Relaxed structures from a DFT study of Sc on Ga's site at the threading screw (c-type) dislocation in GaN (P63mc)

They can include metastable forms and reference structures, such as a clean host or a free molecule. Learned potentials proposed many of the starting structures, and made any amorphous part.

The defect in the dipole's cell (Ga335N336Sc, charge -1, net moment 0.8 μB), relaxed in r2SCAN:
672
Lattice="17.5781 -19.2567 2.5678 20.6375 19.2567 -2.5087 0 0 10.3674" pbc="T T T"
N 15.377 13.305 -1.404
N 16.964 10.537 -1.345
N 23.311 10.564 -1.303
N 24.894 13.33 -1.292
N 20.137 10.553 -1.246
N 18.544 13.316 -1.196
N 21.72 13.325 -1.164
N 20.114 16.086 -0.954
N 23.29 16.094 -0.994
Ga 13.748 8.701 -0.923
Ga 26.518 8.732 -0.882
Ga 15.344 11.457 -0.81
Ga 15.342 5.951 -0.661
Ga 24.919 5.988 -0.67
Ga 16.939 8.705 -0.688
Ga 23.327 8.728 -0.665
Ga 24.923 11.478 -0.731
Ga 20.133 8.718 -0.599
Ga 18.534 11.461 -0.624
Ga 21.729 11.471 -0.599
Ga 16.93 14.214 -0.584
Ga 18.538 5.965 -0.509
Ga 21.73 5.979 -0.509
Ga 20.125 14.214 -0.466
Ga 23.32 14.223 -0.512
N 4.249 3.242 -0.253
Ga 16.951 3.214 -0.327
Ga 20.14 3.226 -0.275
Ga 23.32 3.245 -0.337
Ga 18.514 16.96 -0.25
Ga 21.702 16.966 -0.229
Ga 12.196 0.463 0.021
Ga 15.382 0.468 -0.007
Ga 18.565 0.472 0.006
Ga 21.735 0.484 0.017
Ga 24.876 0.518 -0.003
N 32.854 3.232 0.008
N 7.493 3.231 0.054
N 9.261 0.387 0.232
Ga 2.634 2.288 0.23
Ga 5.827 2.287 0.35
Ga 23.381 -2.262 0.383
Ga 34.475 2.268 0.384
N 28.248 -3.165 0.477
Ga 13.824 -2.282 0.482
N 9.05 5.952 0.497
N 31.226 5.964 0.488
Ga 26.56 -2.235 0.612
Sc 31.249 2.041 0.627
N 29.57 3.216 0.69
N 10.618 8.705 0.69
N 29.654 8.733 0.742
Ga 24.978 -5.016 0.78
N 8.946 -3.145 0.776
N 10.736 3.216 0.802
N 7.428 -5.924 0.92
Ga 12.242 -5.022 0.909
Ga 10.632 -2.243 0.937
Ga 9.049 2.385 0.866
Ga 7.392 5.032 0.868
Ga 32.873 5.012 0.853
N 28.057 5.976 0.943
N 12.22 5.946 0.967
N 13.791 8.698 1.033
Ga 10.649 -7.769 1.144
Ga 26.566 -7.782 1.075
N 31.375 -3.153 1.126
Ga 8.984 7.78 1.145
N 26.481 8.736 1.073
N 15.389 11.442 1.144
Ga 28.15 -4.996 1.177
N 24.897 11.499 1.224
N 5.811 -3.163 1.314
Ga 29.702 5.021 1.335
N 15.37 5.921 1.296
N 24.897 5.959 1.285
N 16.962 8.688 1.266
N 23.311 8.723 1.289
N 18.552 11.464 1.329
Ga 29.738 -7.786 1.436
Ga 9.062 -4.983 1.363
N 13.799 3.138 1.436
N 26.478 3.18 1.353
Ga 10.581 5.025 1.386
N 18.549 5.934 1.445
N 21.726 5.949 1.445
N 20.136 8.707 1.354
N 21.724 11.481 1.354
N 16.976 14.224 1.368
N 23.308 14.254 1.443
Ga 7.476 -7.769 1.5
N 34.514 -3.16 1.505
Ga 29.741 -2.174 1.517
Ga 12.161 7.787 1.531
N 20.138 14.237 1.487
N 16.97 3.166 1.63
N 23.325 3.185 1.619
Ga 28.111 7.809 1.554
Ga 13.754 10.537 1.638
Ga 31.325 -5.025 1.666
N 7.161 -0.371 1.662
N 28.246 0.377 1.718
N 20.149 3.18 1.681
Ga 26.52 10.569 1.719
N 18.55 16.996 1.703
N 21.713 17.003 1.725
Ga 5.875 -5.03 1.784
N 4.162 -0.39 1.804
N 32.846 -0.321 1.849
Ga 26.525 5.06 1.825
Ga 15.344 7.783 1.835
Ga 15.367 13.258 1.827
Ga 7.395 -2.252 1.888
N 1.02 -0.408 1.85
N 36.062 -0.407 1.915
N 15.412 0.395 1.949
Ga 28.116 2.316 1.866
Ga 13.749 5.028 1.865
Ga 24.928 7.813 1.852
Ga 16.948 10.528 1.885
Ga 23.332 10.561 1.926
Ga 24.927 13.32 1.936
N 29.571 -0.232 2.016
N 12.249 0.288 1.976
N 18.586 0.419 1.962
N 21.771 0.426 1.975
N 24.974 0.416 1.96
Ga 18.542 7.791 1.994
Ga 21.736 7.806 2.002
Ga 20.138 10.547 1.984
Ga 18.542 13.286 2.031
Ga 32.896 -2.267 2.127
Ga 12.229 2.219 2.052
Ga 16.947 5.042 2.096
Ga 23.334 5.061 2.089
Ga 21.732 13.303 2.065
N 18.615 -16.022 2.249
Ga 4.247 -2.279 2.186
N 2.618 2.352 2.186
Ga 20.142 5.052 2.164
Ga 23.321 16.058 2.233
N 15.414 -16.03 2.306
N 17.015 -2.336 2.279
N 20.207 -2.325 2.262
N 23.41 -2.321 2.342
Ga 8.804 0.345 2.307
Ga 15.379 2.289 2.317
Ga 24.933 2.317 2.291
N 5.803 2.381 2.299
Ga 20.127 16.042 2.274
N 13.836 -2.361 2.434
Ga 18.561 2.301 2.398
Ga 21.747 2.31 2.399
N 34.435 2.355 2.351
N 17.001 -13.288 2.503
N 20.211 -13.283 2.509
N 18.612 -5.07 2.485
N 21.81 -5.062 2.533
N 18.607 -10.547 2.606
N 17.01 -7.811 2.631
N 20.211 -7.806 2.616
N 15.418 -5.08 2.585
N 26.643 -2.34 2.591
Ga 2.599 0.463 2.587
Ga 5.716 0.475 2.582
N 13.793 -13.282 2.66
N 23.423 -13.288 2.688
N 15.403 -10.549 2.686
N 21.814 -10.545 2.682
N 25.007 -5.05 2.736
Ga 17.003 -0.452 2.7
Ga 20.181 -0.444 2.704
Ga 23.37 -0.43 2.733
Ga 34.479 0.454 2.678
Ga 37.652 0.455 2.663
N 31.179 2.447 2.74
Ga 17.023 -16.976 2.802
N 13.811 -7.815 2.797
N 23.411 -7.8 2.752
Ga 13.844 -0.459 2.753
Ga 26.578 -0.426 2.752
Ga 31.388 0.567 2.82
N 8.961 2.271 2.822
N 7.42 5.061 2.822
N 32.844 5.089 2.814
N 25.014 -10.55 2.912
N 12.198 -10.536 2.915
N 12.231 -5.09 2.861
N 10.678 -2.421 2.897
N 26.6 -7.8 3.031
Ga 18.614 -3.2 2.978
Ga 21.801 -3.188 3.014
Ga 4.2 3.213 2.973
Ga 15.415 -14.227 3.127
Ga 18.606 -14.221 3.059
Ga 21.792 -14.22 3.144
N 10.608 -7.77 3.101
N 28.199 -5.067 3.134
Ga 15.442 -3.21 3.067
Ga 10.716 -0.534 3.106
N 9.03 7.768 3.103
Ga 17.014 -11.471 3.238
Ga 20.2 -11.465 3.238
Ga 17.026 -5.96 3.204
Ga 20.207 -5.951 3.182
Ga 24.999 -3.166 3.186
Ga 32.854 3.217 3.247
Ga 15.429 -8.719 3.343
Ga 18.612 -8.712 3.256
Ga 21.796 -8.706 3.321
Ga 23.389 -5.941 3.308
N 9.009 -4.991 3.324
Ga 7.375 3.18 3.267
N 10.626 4.974 3.347
N 29.625 5.04 3.295
Ga 13.827 -11.468 3.391
Ga 23.383 -11.467 3.399
N 29.784 -7.798 3.393
Ga 13.852 -5.973 3.385
Ga 12.301 -3.239 3.365
Ga 24.973 -8.711 3.534
N 7.432 -7.753 3.458
N 29.92 -2.479 3.457
N 12.203 7.754 3.489
N 28.064 7.801 3.51
Ga 12.237 -8.705 3.573
Ga 26.555 -5.952 3.598
N 31.414 -5.083 3.615
N 13.79 10.528 3.594
Ga 10.648 -11.47 3.688
Ga 10.654 -5.933 3.728
N 5.843 -4.979 3.742
Ga 28.185 -3.237 3.691
Ga 8.978 5.926 3.722
Ga 31.282 5.951 3.71
N 26.486 10.568 3.674
N 7.427 -2.171 3.847
N 27.958 2.264 3.82
N 13.795 4.987 3.822
N 26.457 5.046 3.78
N 15.376 7.764 3.79
N 24.893 7.805 3.807
N 16.966 10.533 3.838
N 15.381 13.297 3.779
Ga 9.062 -8.694 3.905
Ga 28.149 -8.713 3.862
Ga 29.649 3.21 3.912
N 18.552 7.78 3.947
Ga 10.571 8.699 3.917
N 20.14 10.55 3.937
N 23.312 10.563 3.88
N 24.895 13.33 3.891
Ga 29.748 -5.967 4.021
Ga 9.078 -3.164 3.98
N 12.242 2.177 3.997
Ga 10.565 3.139 3.995
N 23.303 5.041 4.042
N 21.724 7.795 3.955
Ga 29.7 8.722 3.969
N 18.55 13.307 3.985
N 21.722 13.323 4.019
Ga 7.477 -5.929 4.147
N 32.992 -2.262 4.072
N 4.254 -2.232 4.141
Ga 29.705 -0.709 4.117
N 16.965 5.013 4.05
N 20.138 5.028 4.117
N 24.869 2.285 4.242
Ga 12.152 5.932 4.194
Ga 28.104 5.975 4.168
N 20.118 16.082 4.229
N 23.292 16.093 4.19
N 15.382 2.247 4.27
Ga 13.748 8.699 4.261
Ga 26.519 8.731 4.301
Ga 31.391 -3.298 4.371
N 18.557 2.266 4.352
N 21.724 2.277 4.353
Ga 15.345 11.451 4.375
Ga 5.895 -3.175 4.539
N 2.644 0.502 4.539
N 5.847 0.536 4.514
Ga 15.342 5.95 4.523
Ga 24.919 5.989 4.514
Ga 16.94 8.702 4.496
Ga 23.328 8.728 4.519
Ga 24.924 11.478 4.452
N 34.499 0.487 4.632
N 37.674 0.493 4.617
Ga 26.502 3.258 4.582
Ga 20.134 8.716 4.585
Ga 18.536 11.456 4.559
Ga 21.73 11.47 4.584
Ga 16.938 14.2 4.597
Ga 34.525 -3.232 4.725
N 13.776 -0.508 4.709
N 16.976 -0.49 4.655
N 20.155 -0.482 4.658
N 23.309 -0.478 4.685
N 26.392 -0.481 4.71
N 31.301 0.372 4.716
Ga 13.741 3.2 4.659
Ga 18.539 5.964 4.674
Ga 21.73 5.979 4.675
Ga 20.127 14.211 4.717
Ga 23.321 14.222 4.672
N 17.003 -16.915 4.759
Ga 23.32 3.245 4.846
N 18.599 -3.226 4.934
Ga 7.505 -0.404 4.901
Ga 27.996 0.523 4.917
N 4.247 3.242 4.93
Ga 16.951 3.214 4.857
Ga 20.14 3.226 4.909
Ga 18.517 16.953 4.932
N 18.603 -14.173 5.013
N 15.392 -3.232 5.024
N 21.803 -3.222 4.971
Ga 4.257 -0.449 5.037
Ga 21.704 16.964 4.954
N 15.403 -14.177 5.083
N 21.8 -14.165 5.098
N 20.211 -5.963 5.136
N 25.013 -3.218 5.147
Ga 1.056 -0.461 5.079
Ga 32.917 -0.521 5.085
Ga 36.087 -0.473 5.14
N 10.463 -0.405 5.087
N 17.005 -11.441 5.192
N 20.207 -11.437 5.192
N 18.609 -8.702 5.21
N 17.005 -5.966 5.158
Ga 12.196 0.463 5.204
Ga 15.382 0.468 5.176
Ga 18.565 0.472 5.19
Ga 21.734 0.484 5.201
Ga 24.875 0.517 5.18
N 7.492 3.231 5.238
N 32.819 3.22 5.213
N 13.803 -11.438 5.346
N 15.404 -8.703 5.297
N 21.813 -8.703 5.275
N 13.795 -5.962 5.341
N 23.417 -5.963 5.265
N 12.166 -3.205 5.328
N 23.409 -11.448 5.353
N 9.261 0.388 5.416
Ga 2.632 2.289 5.413
Ga 15.412 -16.056 5.535
Ga 18.6 -16.049 5.478
N 12.198 -8.699 5.53
N 25.013 -8.718 5.49
Ga 17.006 -2.283 5.508
Ga 20.193 -2.277 5.49
Ga 5.826 2.287 5.534
N 10.605 -11.458 5.645
N 26.615 -5.961 5.557
Ga 23.38 -2.262 5.567
Ga 34.463 2.263 5.572
Ga 17.01 -13.301 5.732
Ga 20.192 -13.295 5.738
N 10.59 -5.933 5.687
Ga 18.61 -5.034 5.715
N 28.24 -3.182 5.65
Ga 13.824 -2.282 5.666
N 9.049 5.951 5.681
N 31.226 5.968 5.67
Ga 18.606 -10.544 5.836
N 28.196 -8.727 5.819
Ga 20.203 -7.786 5.846
Ga 15.425 -5.037 5.815
Ga 21.796 -5.027 5.762
Ga 26.559 -2.237 5.794
Ga 13.83 -13.298 5.884
Ga 23.375 -13.302 5.914
Ga 15.422 -10.545 5.916
Ga 21.791 -10.542 5.911
N 9.018 -8.696 5.861
Ga 17.017 -7.79 5.861
Ga 31.265 2.264 5.883
N 29.587 3.208 5.866
N 10.617 8.703 5.873
N 29.654 8.732 5.926
Ga 13.831 -7.79 6.027
Ga 23.388 -7.785 5.981
N 29.79 -5.956 5.978
Ga 24.977 -5.017 5.963
N 8.946 -3.145 5.959
Ga 9.049 2.385 6.05
N 10.736 3.216 5.985
Ga 32.871 5.026 6.045
Ga 24.976 -10.554 6.14
Ga 12.236 -10.543 6.142
N 7.428 -5.924 6.104
Ga 12.242 -5.022 6.093
Ga 10.632 -2.242 6.121
Ga 7.392 5.032 6.052
N 28.06 5.967 6.124
N 12.22 5.945 6.151
N 13.791 8.696 6.216
Ga 10.649 -7.769 6.328
Ga 26.564 -7.785 6.258
N 31.384 -3.173 6.303
Ga 8.983 7.779 6.329
N 26.483 8.733 6.256
N 15.391 11.436 6.328
Ga 28.145 -5.008 6.36
N 24.898 11.497 6.407
Ga 9.062 -4.983 6.547
N 5.812 -3.163 6.498
N 26.496 3.173 6.539
Ga 29.707 5.025 6.512
N 15.37 5.92 6.48
N 24.901 5.956 6.469
N 16.963 8.686 6.45
N 20.138 8.705 6.538
N 23.312 8.721 6.473
N 18.555 11.458 6.512
N 21.725 11.479 6.538
Ga 29.738 -7.791 6.62
N 13.8 3.137 6.62
Ga 10.58 5.024 6.569
N 18.55 5.933 6.629
N 21.728 5.948 6.629
N 16.984 14.207 6.551
N 23.309 14.253 6.626
Ga 7.476 -7.769 6.684
N 34.529 -3.183 6.681
Ga 29.722 -2.231 6.69
Ga 12.161 7.786 6.715
Ga 28.112 7.804 6.735
N 20.14 14.234 6.671
N 7.161 -0.371 6.846
N 16.97 3.166 6.814
N 23.33 3.184 6.803
Ga 13.754 10.535 6.822
Ga 31.326 -5.038 6.851
N 28.234 0.357 6.891
N 20.151 3.18 6.865
Ga 26.521 10.567 6.902
N 18.551 16.988 6.886
N 21.714 17.001 6.909
Ga 5.875 -5.03 6.968
N 1.025 -0.41 7.034
N 4.164 -0.39 6.987
N 32.908 -0.404 7.035
Ga 28.135 2.295 7.043
Ga 13.749 5.027 7.049
Ga 26.529 5.055 7.011
Ga 15.345 7.782 7.018
Ga 24.929 7.811 7.036
Ga 15.369 13.252 7.011
Ga 7.396 -2.252 7.071
N 36.073 -0.414 7.098
N 15.412 0.395 7.132
N 18.586 0.419 7.146
N 24.971 0.415 7.143
Ga 16.95 10.525 7.069
Ga 23.333 10.56 7.11
Ga 24.928 13.319 7.119
N 29.514 -0.311 7.214
N 12.249 0.288 7.16
N 21.771 0.426 7.158
Ga 12.229 2.219 7.236
Ga 18.543 7.79 7.178
Ga 21.737 7.804 7.186
Ga 20.141 10.544 7.168
Ga 18.547 13.278 7.216
Ga 21.734 13.301 7.249
Ga 32.912 -2.317 7.315
Ga 16.947 5.042 7.28
Ga 20.143 5.052 7.347
Ga 23.336 5.06 7.272
N 18.611 -16.021 7.433
Ga 4.248 -2.279 7.369
N 20.206 -2.325 7.446
N 2.62 2.352 7.369
Ga 23.322 16.057 7.417
N 15.4 -16.027 7.491
N 17.015 -2.336 7.463
N 23.408 -2.322 7.526
Ga 8.804 0.345 7.491
Ga 15.379 2.288 7.5
Ga 24.94 2.315 7.473
N 34.453 2.337 7.531
N 5.803 2.381 7.483
Ga 20.13 16.04 7.457
N 13.836 -2.362 7.617
Ga 18.561 2.301 7.582
Ga 21.749 2.31 7.583
N 17 -13.288 7.687
N 20.211 -13.283 7.693
N 18.612 -5.07 7.669
N 21.809 -5.062 7.716
N 13.791 -13.287 7.842
N 18.607 -10.548 7.79
N 17.009 -7.812 7.814
N 20.211 -7.806 7.799
N 15.417 -5.08 7.768
N 26.64 -2.343 7.773
Ga 2.601 0.462 7.77
Ga 5.717 0.475 7.766
Ga 31.36 0.484 7.814
Ga 37.657 0.452 7.846
N 23.423 -13.289 7.871
N 15.402 -10.55 7.87
N 21.813 -10.545 7.865
N 23.41 -7.801 7.936
N 25.005 -5.052 7.919
Ga 13.844 -0.46 7.937
Ga 17.003 -0.452 7.884
Ga 20.18 -0.444 7.888
Ga 23.369 -0.431 7.917
Ga 26.574 -0.429 7.935
Ga 34.486 0.436 7.867
N 31.244 2.39 7.882
Ga 17.017 -16.973 7.984
N 13.811 -7.815 7.981
N 12.231 -5.09 8.045
N 8.961 2.271 8.005
N 7.421 5.062 8.005
N 32.844 5.082 7.996
N 25.013 -10.552 8.096
N 12.198 -10.537 8.098
N 10.678 -2.421 8.081
Ga 18.605 -14.22 8.243
N 26.597 -7.805 8.214
Ga 18.614 -3.2 8.162
Ga 21.8 -3.189 8.198
Ga 4.202 3.213 8.157
Ga 15.415 -14.226 8.312
Ga 21.791 -14.22 8.328
N 10.608 -7.77 8.285
N 28.19 -5.082 8.318
Ga 15.442 -3.21 8.251
Ga 10.716 -0.534 8.29
N 9.03 7.769 8.287
Ga 17.014 -11.471 8.422
Ga 20.2 -11.465 8.422
Ga 18.612 -8.712 8.44
Ga 17.026 -5.96 8.388
Ga 20.206 -5.951 8.365
Ga 24.997 -3.168 8.369
Ga 32.889 3.201 8.425
Ga 15.429 -8.719 8.527
Ga 21.795 -8.707 8.505
Ga 23.387 -5.942 8.492
N 9.009 -4.991 8.508
Ga 12.301 -3.239 8.548
Ga 7.376 3.18 8.45
N 10.626 4.974 8.531
N 29.624 5.045 8.473
Ga 13.826 -11.469 8.575
Ga 23.382 -11.468 8.583
N 7.432 -7.753 8.641
N 29.783 -7.804 8.577
Ga 13.851 -5.974 8.569
N 29.907 -2.54 8.619
Ga 24.97 -8.714 8.718
N 12.203 7.755 8.673
N 28.064 7.802 8.692
Ga 12.237 -8.705 8.757
Ga 26.548 -5.96 8.784
N 31.415 -5.101 8.8
N 13.789 10.531 8.778
Ga 10.648 -11.467 8.873
Ga 10.654 -5.933 8.912
N 5.844 -4.98 8.926
Ga 28.172 -3.255 8.881
Ga 8.978 5.927 8.905
Ga 31.287 5.946 8.899
N 26.485 10.568 8.857
Ga 28.147 -8.715 9.046
N 7.427 -2.171 9.03
N 27.957 2.253 8.999
N 13.795 4.987 9.006
N 26.459 5.043 8.966
N 15.375 7.765 8.974
N 24.894 7.804 8.99
Ga 9.062 -8.694 9.089
Ga 29.617 3.235 9.098
N 18.551 7.781 9.131
N 21.723 7.796 9.139
Ga 10.571 8.701 9.101
Ga 29.745 -5.973 9.204
Ga 9.078 -3.165 9.164
N 12.242 2.178 9.181
Ga 10.565 3.14 9.179
N 16.965 5.013 9.234
N 23.302 5.041 9.225
Ga 29.701 8.721 9.153
Ga 7.477 -5.93 9.331
N 33.004 -2.323 9.257
N 4.254 -2.232 9.325
Ga 29.691 -0.761 9.25
N 20.137 5.029 9.3
N 24.868 2.283 9.423
Ga 12.152 5.933 9.378
Ga 28.1 5.98 9.358
N 15.382 2.248 9.454
N 18.556 2.266 9.535
N 21.724 2.276 9.536
Ga 31.381 -3.315 9.557
Ga 5.895 -3.175 9.723
N 31.294 0.217 9.708
N 2.643 0.502 9.723
N 5.847 0.536 9.698
N 16.976 -0.49 9.839
N 20.156 -0.482 9.842
N 34.486 0.469 9.822
N 37.671 0.489 9.801
Ga 13.741 3.2 9.842
Ga 26.5 3.253 9.765
N 17.01 -16.918 9.94
Ga 34.536 -3.254 9.915
N 13.776 -0.508 9.893
N 23.311 -0.478 9.869
N 26.394 -0.479 9.897
N 18.599 -3.226 10.117
Ga 7.505 -0.404 10.084
Ga 28.013 0.498 10.107
N 18.603 -14.174 10.197
N 15.392 -3.232 10.207
N 21.804 -3.221 10.155
Ga 32.898 -0.568 10.212
Ga 4.256 -0.449 10.221
N 15.403 -14.181 10.268
N 21.8 -14.165 10.282
N 17.005 -5.966 10.342
N 20.211 -5.963 10.32
N 25.015 -3.217 10.33
Ga 1.055 -0.462 10.262
Ga 36.083 -0.479 10.323
N 10.463 -0.405 10.271
N 17.005 -11.442 10.375
N 20.207 -11.437 10.375
N 18.609 -8.703 10.393
N 23.418 -5.962 10.449
N 13.803 -11.441 10.53
N 23.409 -11.448 10.537
N 15.404 -8.704 10.481
N 21.814 -8.703 10.459
N 13.795 -5.962 10.525
N 12.166 -3.205 10.512
Ga 15.421 -16.062 10.716
Ga 18.603 -16.05 10.661
N 12.198 -8.701 10.714
N 25.014 -8.716 10.674
N 26.618 -5.956 10.744
Ga 17.006 -2.283 10.692
Ga 20.193 -2.277 10.674
N 10.605 -11.462 10.83
Ga 17.01 -13.302 10.916
Ga 20.193 -13.295 10.922
N 10.59 -5.934 10.871
Ga 18.61 -5.034 10.898
Ga 21.797 -5.027 10.945
Ga 18.606 -10.544 11.02
N 9.018 -8.697 11.045
N 28.197 -8.725 11.004
Ga 17.017 -7.79 11.045
Ga 20.203 -7.786 11.029
Ga 15.425 -5.037 10.999
Ga 13.829 -13.301 11.072
Ga 23.376 -13.301 11.098
Ga 15.422 -10.546 11.1
Ga 21.792 -10.542 11.095
Ga 13.831 -7.79 11.211
Ga 23.389 -7.784 11.165
N 29.791 -5.95 11.161
Ga 24.977 -10.552 11.324
Ga 12.236 -10.545 11.326
